First-principles data

Compound	Symmetry	Functional	E_form [eV atom⁻¹]	expt.
Be7 Mg1 P16 Si8	P-4	LAK	-0.44	-
Cu1 O2 Pd1	Pmmm	r2SCAN	-0.66	-
Rh3PtIn4	Im-3m	r²SCAN+rVV10	-0.50	-
Ba3 H2 O6 Si2	P3	r²SCAN+rVV10	-2.59	-
Li2Al2SeS3	C2	r2SCAN	-1.42	-
RbLaSi2Te2O12	C2	r²SCAN+rVV10	-2.18	-
Zn2SbN3	Imm2	r²SCAN+rVV10	-0.01	-
Ba3 O32 P8 Pd1 V4	P1	r²SCAN+U	-2.62	-
Li4 Mo1 O5	P-1	r²SCAN+U	-2.25	-
Ba1 Cl2 Ga2 Ge2 Mg3 O10	P-1	HSE06	-2.29	-
Au1 I12 Li1 Sc6	R-3	r²SCAN+rVV10	-1.32	-
C3 La1 Li3 N6	R3c	r2SCAN	-0.73	-
titania (TiO2)	C2/m	r²SCAN+U	-3.28	TiO2 (phase not stated): formation enthalpy -944.7 kJ/mol (298 K)
CaTeF6	Fm-3m	r²SCAN0	-2.90	-
NaCa2Ir2O7	Cmc21	r²SCAN+rVV10	-1.84	-
Br1 Cd5 Cl1 H2 S5	Cmc21	HSE06+D3	-0.69	-
Cu1 Ga1 Ge1 Ni3	P-6m2	r2SCAN	-0.17	-
Ga1 Mg8 Se12 Zn3	Cm	HSEsol	-1.16	-
TiPd3Cu2	P-3m1	r2SCAN	-0.39	-
Br7 Cl24 I12 Na1 Sb4	P1	rev-vdW-DF2	-0.51	-
Hg1 Rh2 Se4	Fd-3m	r²SCAN+rVV10	-0.46	-
germanium monoselenide (GeSe)	Pmmn	r²SCAN+rVV10	-0.19	GeSe (Pnma): formation enthalpy -50.3 kJ/mol (298.15 K)
ordered In0.75Ga0.25N	Pmn21	HSE06+D3	-0.16	-
Al2 Hf1	Fd-3m	r2SCAN	-0.51	-